Simulation summary

When K2Al2Si2O8 (phase not stated) is measured, the formation enthalpy is -4217.1 kJ/mol (298 K). According to revTPSS, Al1 K1 O4 Si1 (I-4, no. 82) has an E_form of -2.79 eV/atom.

According to PET-OMat-S (machine-learned potential), Cu2 Mg1 S4 Si1 (I-42m, no. 121) has an E_form of -0.71 eV/atom.